First-principles data

WC predicts that La2Ni2SnSiN2 (P4mm) has a N(E) within ~0.2 eV of E$_{F}$ of 0.469 states/eV per atom. PBEsol predicts that Cu$_{10}$AlCo (P$\bar{6}$2m, hexagonal) has a R(589 nm) of 71.30 %, an imaginary part of the refractive index at 589 nm of 4.143, an index of refraction at 193 nm of 1.119 and an imaginary part of the refractive index at 193 nm of 1.741. BEEF-vdW gives NbAlN (P4/nmm) (remark: doubtful: the cell is unstable against strain in DFT) a modulus of rigidity (Hill average) of 94.88 GPa, a modulus of elasticity (Hill average) of 239.7 GPa, a C$_{11}$ of 332.0 GPa, a C$_{12}$ of 182.3 GPa, a C$_{13}$ of 129.1 GPa and a C$_{33}$ of 152.6 GPa. r2SCAN predicts that Cu$_{3}$Bi (I4/mmm, tetragonal) has a N(E) within ~0.2 eV of E$_{F}$ of 0.325 states/eV per atom, a Fermi velocity averaged over the Fermi surface of 9.011 10⁵ m/s and a ΔE relative to P63/mmc of 111.2 meV atom⁻¹. r2SCAN predicts that NbCo$_{6}$Ti$_{5}$ (Cmmm, orthorhombic) (under 2 GPa pressure) (remark: doubtful: the average over energy may be far from the value at the Fermi level itself, and can even change the other way) has a N(E) within ~0.4 eV of E$_{F}$ of 0.659 states/eV per atom. LDA predicts that CS2 (Cmce) (remark: doubtful: it relaxed to a cell whose proportions differ from the given one's by over 8%) has a lowest optical phonon frequency at Γ (imaginary shown as negative) of 51.82 cm-1. r²SCAN+SOC gives Sc2PdCu (Fm-3m) a N(E) within ~0.2 eV of E$_{F}$ of 0.670 states/eV per atom and a Fermi velocity averaged over the Fermi surface of 5.347 10⁵ m/s. LDA gives SnHfBr6 (C2/m) a calculated E$_{gap}$ of 2.02 eV.